DFT results

formula; symmetry; case; theory; AIMD crystal volume at 500 K [Å³ per atom]
K3Li3P2; R-3m; temperature: 500, phases: crystal; DFT (r2SCAN); 28.18